Simulation summary

Q: What does HSE06 on r2SCAN geometries give for an O atom (neighbours Ga at 1.85 Å (which has 4 O), Ga at 1.89 Å (3 O), In at 2.21 Å (5 O), In at 2.58 Å (5 O); 3.02 Å from the defect) at interstitial H (charge -1; as H on metal; nearest metals Ga at 1.5 Å, Ga at 3.2 Å and In at 4.0 Å) in a-InGaZnO₄ at a low density of 4.75 g/cm³ (remark: such values missed their lab check; a learned potential made the glass; usually not the lowest form at this charge; the sign means little, as η is near 1)?
A: The ¹⁷O NMR quadrupolar coupling parameter C_Q is -3.41 MHz and the ηQ is 0.94.

Task: estimate the HSE06 on r2SCAN geometries result for an O atom (bonded to 3 In and 1 Ga at 1.88 to 2.48 Å) in non-crystalline In–Ga–Zn oxide with [In]:[Ga]:[Zn] = 2:2:1 (defect-free quenched configuration #3) (remark: such values missed their lab check; a learned potential made the glass).
Answer: ¹⁷O NMR quadrupolar coupling parameter C_Q 3.30 MHz

Task: estimate the HSE06 on r2SCAN geometries result for an O atom (bonded to 1 In and 2 Zn; 3.18 Å from the defect) at an O vacancy (charge +2; the missing O was bonded to 1 In and 3 Zn; nearest metals Zn at 1.9 Å, In at 2.1 Å, Zn at 2.2 Å, Zn at 3.1 Å and Zn at 3.2 Å) in amorphous In-Zn oxide (In:Zn = 1:1) (remark: such values missed their lab check; a learned potential made the glass).
Answer: ¹⁷O NMR quadrupolar coupling parameter C_Q 5.03 MHz

Q: What does r2SCAN with semicore states give for an O atom (bonded to 2 In, 1 Ga and 1 Zn at 1.85 to 2.31 Å) in non-crystalline In–Ga–Zn oxide with [In]:[Ga]:[Zn] = 1:1:2 (defect-free quenched configuration #1) (remark: such values missed their lab check; a learned potential made the glass)?
A: The ¹⁷O NMR quadrupolar coupling parameter C_Q is -2.84 MHz.